tetragonal ZrSiO4 in No. 141, N-on-O substitution paired with a P-on-Si substitution, net charge -2 e by r²SCAN → atoms-in-molecules (AIM) charge of one oxygen atom 4.6 Å from the defect's center -1.44 e
rupture of the Si–N linkage of Si(NH2)F2-NHSiH3, a molecular model of silicon nitride, by F⁻ together with NH4⁺ in aqueous medium, associative route in 1 M pre-associated etchant with 3 extra explicit solvent waters by PBE0-D3(BJ)/SMD//B3LYP-D4 (remark: this method missed its lab check) → G(TS4) − G(separated reactants) for H transfer at 25 °C -23.6 kJ mol⁻¹, G(INT4, adduct) − G(separated reactants) at 25 °C -40.2 kJ mol⁻¹, G(TS5, Si–N cleavage) − G(separated reactants) at 25 °C -12.3 kJ mol⁻¹, free energy of the product complex with respect to the isolated reactants at 25 °C -50.8 kJ mol⁻¹
lateral Cu diffusion within the coincidence-lattice interface of Al(111) on Ti-terminated TiN(111), 13:12 surface unit cells, twist angle 16.1°, in-plane strain in TiN of -1.7% and -1.7% by GGA-PBEsol (remark: the same calculation in r2SCAN missed its lab check; an idealized interface) → relative stability of substitutional Cu (energy above the lowest-energy Cu state there) 0.00 eV, relative stability of the Cu_Al–V_Al pair (energy above the most stable Cu state there) 0.58 eV, ΔE of the Cu interstitial or interstitialcy vs. the most stable Cu configuration there 0.54 eV
hexagonal AlTi2N in No. 194, MAX phase, [2-1-10] uniaxial tension, transverse stresses relaxed by r²SCAN (remark: past the first instability in r2SCAN) → transverse strain ε_⊥ orthogonal to [0001] and the load under an applied tensile strain of 20% -2.8 %, transverse strain ε_⊥ orthogonal to [0001] and the load under an applied tensile strain of 22.5% -3.2 %, transverse strain ε_⊥ orthogonal to [0001] and the load under an applied tensile strain of 25% -3.9 %, transverse strain ε_⊥ orthogonal to [0001] and the load under an applied tensile strain of 26.2% -4.4 %
cubic Si in No. 227, Cl_i at the core of the undissociated 60° dislocation, Burgers vector 1/2⟨110⟩, line along ⟨110⟩, glide plane (111), core structure: glide set, with a 5/7 ring and its core atoms paired along the line, one defect per 15.4 Å of line by r²SCAN (remark: this method missed its lab check) → binding energy to the dislocation (positive = attractive) at a Fermi level 0.21 eV above the VBM 2.47 eV, binding energy to the dislocation (positive = attractive) at a Fermi level 0.34 eV above the VBM 2.47 eV
bare β-Ga2O3(010), etch step CH2F2(g) → CH2F (on 1 O) + F (on 2 Ga), with the surface's O-Ga formed (CH2F2 breaking its C-F bond), 1.37 nm² cell by rev-vdW-DF2//r²SCAN+rVV10 (remark: not checked against measurements; the surface is metastable, as it has a lower form) → adsorption energy of the pre-reaction complex (negative if exothermic) -0.62 eV, relative energy of the product (separated reactants = 0) -2.11 eV
monoclinic HfO2, Al-on-Hf substitution paired with an O vacancy defect, O site, CN = 3 (Hf), d_avg = 2.08 Å, M = 0 μB (q = +1), 1 μB (q = 0) by HISS → generalized coordinate change ΔQ, charge states +1/0 3.40 amu^½ Å, largest shift in atomic position between the relaxed +1 and 0 charge states 0.18 Å
NiCp(NO) adsorbed on Al-terminated Ni2Al3(10-11) by detailed balance with unit sticking on optB88-vdW//rev-vdW-DF2 (remark: the same calculation in rev-vdW-DF2 missed its lab check on binding energies; some starts fell apart, so it may be short-lived) → log10 k_des(200 °C) in s⁻¹ -19.4, log10 k_des(300 °C) in s⁻¹ -13.0, log10 k_des(400 °C) in s⁻¹ -8.6
gas-phase conversion of Zr(CH3O)2Cl2 to Zr(CH3O)3Cl via protonolysis by CH3OH with release of HCl by PW6B95-D3(BJ)//ωB97X-D3(BJ) (remark: the same calculation in ωB97M-V missed its lab check on transition metals' reaction enthalpies) → Δ_rH(298 K) 24.2 kJ mol⁻¹
amorphous In-Ga oxide (In:Ga = 1:2), Ga atom (with a share of the trapped electrons; neighbours O at 1.88, 1.92 and 1.93 Å; nearest metal Ga at 2.53 Å; 2.83 Å from the defect) at interstitial H (charge -1; as a hydroxyl; nearest metals Ga at 2.5 Å, Ga at 2.6 Å, In at 2.6 Å, Ga at 2.8 Å and In at 2.8 Å) by HSE06 on r²SCAN geometries (remark: such values missed their lab check; a learned potential made the glass; metals trap two of the electrons, and in HSE06 such forms are almost never as stable as charge +1; includes a lasting rearrangement of the glass) → C_Q(⁷¹Ga) -15.6 MHz, quadrupole asymmetry parameter η 0.69
Si-N bond breaking in silicon nitride (modeled by the cluster Si(NH2)2(OH)-N(SiH3)2) by an aqueous etchant of HF plus HCl, associative route in 1 M pre-associated etchant with 3 extra explicit solvent waters by ωB97M-V/SMD//B3LYP-D4 (remark: this method missed its lab check; probably overstates the barrier, as another protonated group would leave first; ωB97M-V's Si-N barriers are far below those from measured etch rates) → Gibbs free energy barrier at 25 °C (largest rise from the reactants or any preceding minimum) 59.1 kJ mol⁻¹, log₁₀(k_TST/s⁻¹) per bond (25 °C, [preassociated etchant] = 1 M) 2.4
amorphous In-Zn-O with In:Zn = 5:1, O atom (bonded to 3 In and 1 Zn; 3.85 Å from the defect) at an O vacancy holding one H (charge +1; as H on metal; the missing O was bonded to 3 In; nearest metals In at 1.9 Å, In at 2.0 Å, In at 2.1 Å, Zn at 3.5 Å and In at 3.5 Å) by r²SCAN (remark: such values missed their lab check; a learned potential made the glass) → oxygen-17 quadrupolar coupling C_Q -2.27 MHz, quadrupole asymmetry parameter η 0.64
SiH(NMe2)3 adsorbed on a free monolayer of WSe2, molecular adsorption, coverage 0.66 nm⁻² by RPBE-D3//r²SCAN+rVV10 (remark: not checked against measurements) → adsorbate binding energy E_b (more negative = stronger binding) -0.73 eV
amorphous Ga-Zn-O with Ga:Zn = 5:1, O atom (bonded to 3 Ga; 2.59 Å from the defect) at interstitial H (charge -1; as H on metal; nearest metals Ga at 1.7 Å, Zn at 1.7 Å, Ga at 3.0 Å, Ga at 3.1 Å and Ga at 3.2 Å) by r²SCAN (remark: not checked against measurements; a learned potential made the glass; usually not the lowest form at this charge; includes a lasting rearrangement of the glass; without the cell's charged background, about 0.2 eV higher per unit of positive charge; with the core hole its sign may differ) → initial-state ΔBE(O 1s) vs. the O mean in the defect-free film 0.06 eV, initial-state ΔBE(O 1s) vs. the same atom without the defect 0.37 eV
amorphous In-Ga-O with In:Ga = 2:1, O atom (neighbours Ga at 1.88 Å (which has 4 O), In at 2.22 Å (5 O), In at 2.26 Å (5 O); 3.93 Å from the defect) at an O vacancy holding one H (charge +1; as H on metal; the missing O was bonded to 4 In; nearest metals In at 2.0 Å, In at 2.3 Å, In at 2.4 Å, In at 2.5 Å and In at 3.3 Å) by HSE06 on r²SCAN geometries (remark: such values missed their lab check; a learned potential made the glass; includes a lasting rearrangement of the glass) → oxygen-17 quadrupolar coupling C_Q 5.08 MHz, quadrupole asymmetry parameter η 0.52
a single Co adatom on Co(0001) with Sb in a quarter of its top layer by transition-state theory on r²SCAN+rVV10 with RPBE's prefactor (remark: not checked against measurements; the adatom is metastable, as it's lower once it enters or rearranges the surface; the added element's arrangement is assumed) → hopping rate per path in the easiest direction at 25 °C 390000 s⁻¹, hopping rate per path in the easiest direction at 100 °C 9e+06 s⁻¹, hopping rate per path in the easiest direction at 250 °C 3.2e+08 s⁻¹, hopping rate per path in the easiest direction at 400 °C 2.3e+09 s⁻¹
N on O's site near the interface of amorphous SiO2 on amorphous InGaZnO4, 6.5 Å into the amorphous InGaZnO4 from interface 1 by HISS (remark: one site in one model; includes a wider rearrangement of the stack; an unsure charge correction; the same calculation in HSE06 missed its lab check) → E_t − E_v (+5/+4), a-InGaZnO4 2.27 eV
gaseous GaCl(AsH3), name: (arsine)chlorogallium by G0W0@ωB97X-D3(BJ)//ωB97X-D3(BJ) → binding energy of occupied level 1, counted from the highest, with levels of like energy grouped 9.2 eV
zinc blende GaN with Cr on 8.33% of the cation sites, stress-free, one quasi-random Ga44Cr4N48 cell by DFT-LDA (remark: not checked against measurements) → ΔE vs. wurtzite (B4) -9.3 meV per formula unit
Q³ α-cristobalite SiO2(101) surface (4.9 SiOH nm⁻²), band of the bend of CH bonded to two C and Ru (mixed with the C-C stretch of CH bonded to two C and Ru; the highest in wavenumber of 6 such; 2 modes per cell) at the reacting site after the step O-H* + RuCpEt(CO)2 → O-Ru(C5H5)(CO)2* + C2H6, 1.6 nm² surface cell by r²SCAN+rVV10 (remark: such values missed their lab check in r2SCAN+rVV10; the product may have lower forms) → intensity-weighted centroid of the harmonic frequencies 1450 cm^-1, harmonic frequency with H replaced by D 1335 cm^-1
*MoO2Cl2 → *MoOCl2 + *O on CH3*-precovered Mo(321), 7.2 CH3* nm⁻², supercell area of 1.11 nm² by harmonic transition-state theory on RPBE//rev-vdW-DF2 (remark: the saddle has no imaginary mode on a rigid slab; the layer rearranges into a higher form than its reference, and a lower one may exist; the search may have missed a lower arrangement of the layer; may be too fast, as any rise to the separated fragments isn't counted) → log10 of the reactive sticking coefficient at 300 °C, neglecting site blocking by the layer -1.9
amorphous indium gallium zinc oxide with an atomic ratio of In:Ga:Zn = 5:1:6, O atom (bonded to 3 In and 1 Zn at 2.03 to 2.21 Å), melt-quench model no. 5, without defects by LAK on r²SCAN geometries (remark: such values missed their lab check; a learned potential made the glass) → oxygen-17 quadrupolar coupling C_Q -2.06 MHz
amorphous indium gallium zinc oxide with an atomic ratio of In:Ga:Zn = 10:1:1, Zn atom (neighbours O at 2.09, 2.11, 2.13, 2.17 and 2.40 Å; H at 1.78 Å; nearest metal Zn at 2.78 Å; 1.78 Å from the defect) at interstitial H (charge -1; as H on metal; nearest metals Zn at 1.8 Å, In at 1.9 Å, In at 2.9 Å, In at 3.3 Å and In at 3.4 Å) by r²SCAN (remark: not checked against measurements; a learned potential made the glass; the structure isn't a minimum in HSE06; usually not the lowest form at this charge; without the cell's charged background, about 0.2 eV higher per unit of positive charge; with the core hole its sign may differ) → initial-state ΔBE(Zn 1s) vs. the Zn mean in the defect-free film -0.09 eV, initial-state ΔBE(Zn 1s) vs. the same atom without the defect -0.09 eV
TiN(100) (clean surface), surface Ti atom (bonded to H and 5 N; 0.1 Å below the adsorbate-free surface's top heavy atom; one of 2 alike) beside intact adsorbed SiH3(NMe2), surface coverage 0.86 nm⁻² by r²SCAN ΔSCF on r²SCAN+rVV10 geometries (remark: its lab check passed, but had no case like this) → Ti 2p3/2 binding energy shift relative to the substrate peak 0.07 eV, initial-state component of the Ti 2p3/2 binding energy shift with respect to the substrate line 0.14 eV, Ti 2p3/2 XPS shift due to final-state effects, measured from the substrate's own peak -0.07 eV